Simulation summary

MACE-MPA-0 (machine-learned potential) gives the Fe-Co-Pt-Ni compound Fe₄CoPtNi₂ [P4/mmm, no. 123] a G_VRH of 78.12 GPa, a VRH Young's modulus of 205.0 GPa, a C11 of 221.9 GPa, a C12 of 139.2 GPa, a C13 of 160.9 GPa and a C33 of 302.2 GPa. DFT (PBEsol) gives TiHfCN [P4/mmm, no. 123] a min. optical phonon freq. at Γ (imag. as negative) of 225.7 cm-1. SevenNet-l3i5 (machine-learned potential) gives SiGe₃ [P-4m2, no. 115] (+3.6% biaxial strain parallel to (001)) (remark: without LO-TO splitting) a highest phonon wavenumber at q = 0 (without LO–TO splitting) of 323 cm-1. SevenNet-l3i5+D3(BJ) (machine-learned potential) predicts that Mg₂PCl [R3m, no. 160] has a C44 of 11.70 GPa. DFT (PBE) gives Ba2Mn2Sb3Bi [I4mm] a min. optical phonon freq. at Γ (imag. as negative) of -50.05 cm-1. DFT (PBE) gives TaNbN (tantalum niobium nitride) [P4/nmm, no. 129] a cell volume per atom of 13 Å^3/atom. DFT (PBE) gives Pt₂SSe₃ [P2₁/m, no. 11] a density of states within about 0.4 eV of the Fermi energy of 0.226 states/eV per atom. PET-OMAD-S (machine-learned potential) predicts that the Hf-Zr compound HfZr [P-6m2, no. 187] (-4.5% biaxial strain parallel to (0001)) has a min. optical phonon freq. at Γ (imag. as negative) of 51.36 cm-1. DFT (PBEsol) gives TaWMo [Amm2] a cell volume per atom of 16 Å^3/atom. DFT (r2SCAN) gives HgZnS₂ (mercury zinc sulfide) [P3m1, no. 156] (external pressure of 2 GPa) a calculated band gap E_g of 0.7 eV. DFT (PBEsol) gives Ga₂InBAs₄ [Pm, no. 6] (+3.6% biaxial strain parallel to (001)) an E(ε) − E(0) of 25.28 meV/atom and an average in-plane stress (σ_xx + σ_yy)/2 (tensile > 0) of 4.961 GPa. GFN1-xTB (tight binding) predicts that SnGeSi₆ [P-42m, no. 111] (external pressure of 1.5 GPa) has a cell volume per atom of 23 Å^3/atom. DFT (PBE) predicts that HfTi3O8 [Immm] (+3.6% biaxial strain in the (001) plane, other dimensions held) (remark: doubtful) has a conduction-band effective mass of 1.16 m_e. DFT (PBEsol) gives Bi₂InGaO₆ (bismuth indium gallium oxide) [P-6m2, no. 187] (external pressure of 1.5 GPa) a m_h* (harmonic average over directions) of 1.308 m_e. PET-OMAD-S (machine-learned potential) gives Ge2Sn [P-3m1] a min. optical phonon freq. at Γ (imag. as negative) of 38.30 cm-1. PET-OMat-S (machine-learned potential) predicts that Cd2SnGeAs4 [Aem2] has a cell volume per atom of 28 Å^3/atom. DFT (LDA) gives VNbSe₄ (vanadium niobium selenide) [Cmmm, no. 65] (+2% equibiaxial strain in (001), other strain components zero) a density of states within about 0.2 eV of the Fermi energy of 0.774 states/eV per atom and a maximum site-projected spin moment of 0.000 μB. PET-OMat-S (machine-learned potential) predicts that Ni₃CoN (nickel cobalt nitride) [R3m, no. 160] has a formation energy from the elements of 0.2 eV per atom. DFT (PBEsol) predicts that Ag₃Zn₃Si₂ (silver zinc silicide) [Pmm2, no. 25] (remark: doubtful: it includes the strain energy of another functional's geometry) has a formation energy from the elements of 0.1 eV per atom. PET-OMat-S (machine-learned potential) gives Ge₇Si₃ [R3m, no. 160] (+4.5% [0001] uniaxial strain) an E(ε) − E(0) of 18.50 meV/atom and a uniaxial tensile stress (negative in compression) of 5.645 GPa. GFN1-xTB (tight binding) gives Ag₃CuCl₂Br₂ [R-3m, no. 166] a min. optical phonon freq. at Γ (imag. as negative) of 39.20 cm-1. SevenNet-0 (machine-learned potential) predicts that the Mn-Pt-Pd compound Mn₅Pt₂Pd₃ [P2/m, no. 10] has a bulk modulus B_0 of 156 GPa. DFT (r2SCAN) predicts that InBN₂ [Cm, no. 8] has a m_h* (harmonic average over directions) of 0.409 m_e. DFT (LDA) gives CaMnSnO₄ (calcium manganese tin oxide) [Imma, no. 74] (+3% [100] uniaxial strain) a cell volume per atom of 13 Å^3/atom.